First-principles data

At the ωB97M-V/SMD//B3LYP-D4 level, the reaction of the HF₂⁻ anion with Ge(OGeH₃)₂(OH)–OGeH₃ (model compound for GeO₂) that cleaves the Ge–O linkage in water (1 M etchant, 3 more waters treated explicitly, associative channel) (remark: this method missed its lab check; the change with temperature is unreliable) shows an effective activation Gibbs energy at 80 °C (maximum rise above the lowest preceding minimum, reactants included) of 47.1 kJ mol⁻¹ and a log10(k_Eyring/s⁻¹) per bond at 80 °C with 1 mol/L etchant of 5.9. According to ωB97M-V/SMD//B3LYP-D4, the Si-O bond-breaking step in wet etching of a silylated oxide or low-k film by aqueous HF₂⁻ (cluster model Si(C₂H₅)(CH₃)₂-OSiH₃) (1 M etchant, 3 more waters treated explicitly, associative channel) (remark: this method missed its lab check; the change with temperature is unreliable) has an effective activation Gibbs energy at 80 °C (maximum rise above the lowest preceding minimum, reactants included) of 96.2 kJ mol⁻¹ and a log10(k_Eyring/s⁻¹) per bond at 80 °C with 1 mol/L etchant of -1.4. At the ωB97M-V/SMD//B3LYP-D4 level, borosilicate glass B-O scission by OH⁻ (aqueous, cluster model B(OH)₂-OSi(OH)₃) (1 M etchant, 6 more waters treated explicitly, associative channel) (remark: this method missed its lab check; the change with temperature is unreliable) shows an effective activation Gibbs energy at 80 °C (maximum rise above the lowest preceding minimum, reactants included) of 41.6 kJ mol⁻¹ and a log10(k_Eyring/s⁻¹) per bond at 80 °C with 1 mol/L etchant of 6.7. According to ωB97M-V/SMD//B3LYP-D4, the aqueous cleavage of the Si-O bond of Si(OH)2F-OH by two HF (explicit solvation by 3 extra waters, 1 molar etchant in preassociated form, associative channel) (remark: this method missed its lab check; the change with temperature is unreliable) has an effective activation Gibbs energy at 80 °C (maximum rise above the lowest preceding minimum, reactants included) of 54.8 kJ mol⁻¹ and a per-bond log10 TST rate (rate in s⁻¹) for 1 M preassociated etchant at T = 80 °C of 4.8.